First-principles data

With r2SCAN meta-GGA, we obtain for Na₃Mn₂P₃ (space group P2₁/m, no. 11) a net magnetization of 0.0 μB/atom. With r2SCAN+U, we obtain for NaLi₂Cu₃Ir₂O₁₂ (space group Pn3̄, no. 201) a bulk modulus K of 124 GPa. Calculations on Sc₂TiO₅ (space group C2/m, no. 12) with r2SCAN+U yield a heat of formation of -3.6 eV per atom. Calculations on CuHf2O5 (space group Pc) with r2SCAN meta-GGA yield a mass density of 8.69 g cm⁻³, a ΔE vs. competing phases of 58 meV/atom and an energy of cohesion of 6.84 eV per atom. With r2SCAN meta-GGA, we obtain for ScHf₂N (space group P2/m, no. 10) a cell volume per atom of 17 Å3/atom. With r2SCAN meta-GGA, we obtain for Ho₄Ga₂AlSi₂ (space group Cmcm, no. 63) (remark: 4f moments left out; the magnetic order is undecided) a maximum atomic magnetic moment μ_max of 0.08 μ_B, a spontaneous magnetization of 0.03 T and an abs((N_↑ − N_↓)/(N_↑ + N_↓)) at E_F of 6 %. Calculations on Tb₆Al₃Sb (space group Pmc2₁, no. 26) with r2SCAN meta-GGA (remark: 4f levels left out) yield a calculated energy band gap of 0.0 eV. With r2SCAN+U+rVV10, we obtain for TiTaF₇ (space group I4/mmm, no. 139) a heat of formation of -3.5 eV per atom. Calculations on Ti₂V₅Al (space group P4/mmm, no. 123) with GGA-PBEsol yield a shear modulus of 38 GPa and a Young's modulus of 104 GPa. With r2SCAN+rVV10, we obtain for KAuTe (space group Pmma, no. 51) a calculated energy band gap of 0.9 eV. Calculations on ZnAuF₃ (space group Pmn2₁, no. 31) with r2SCAN meta-GGA yield a heat of formation of -1.8 eV per atom. With r2SCAN meta-GGA, we obtain for MgAl₂S₄ (space group Fd3̄m, no. 227) a mass density of 2.60 g cm⁻³, a ΔE vs. competing phases of 19 meV/atom and an energy of cohesion of 4.34 eV per atom.